r2SCAN+U shifted to the HSE06 gap predicts that BeNiO4Pd (Imma) has a refractive index at 589 nm (along a) of 2.81, a refractive index at 589 nm (along b) of 2.75 and a refractive index at 589 nm (along c) of 2.88.
r2SCAN+rVV10 shifted to the HSE06 gap gives C24H18N4 (P-1) a refractive index at 589 nm (at 25° from b) of 1.72, a refractive index at 589 nm (at 28° from c) of 1.97 and a refractive index at 589 nm (at 38° from a) of 2.15.
r2SCAN+rVV10 shifted to the HSE06 gap gives C20H18N2O8 (P-1) a refractive index at 589 nm (at 64° from a) of 1.49, a refractive index at 589 nm (at 26° from a) of 1.83 and a refractive index at 589 nm (at 29° from c) of 2.27.
r2SCAN+rVV10 shifted to the HSE06 gap predicts that C14H10O4S2 (C2/c) has a refractive index at 589 nm (at 25° from c) of 1.82, a refractive index at 589 nm (along b) of 1.89 and a refractive index at 589 nm (at 23° from a) of 2.15.
r2SCAN+U shifted to the HSE06 gap gives Na2O9S2V (P2_12_12_1) a refractive index at 589 nm (along a) of 1.61, a refractive index at 589 nm (along b) of 1.66 and a refractive index at 589 nm (along c) of 1.69.
r2SCAN+rVV10 shifted to the HSE06 gap predicts that YCuSnTeSe2 (Cmcm) has a refractive index at 589 nm (along a) of 4.57, a refractive index at 589 nm (along b) of 4.89 and a refractive index at 589 nm (along c) of 3.90.
r2SCAN+rVV10 shifted to the HSE06 gap predicts that Ni2Rb2Te4U (P-1) has a refractive index at 589 nm (at 26° from b) of 2.54, a refractive index at 589 nm (at 16° from c) of 2.72 and a refractive index at 589 nm (at 16° from a) of 3.10.
r2SCAN shifted to the HSE06 gap predicts that BaYInO4 (P21/c) has a refractive index at 589 nm (perpendicular to the ab plane) of 1.98, a refractive index at 589 nm (along b) of 1.99 and a refractive index at 589 nm (along a) of 2.01.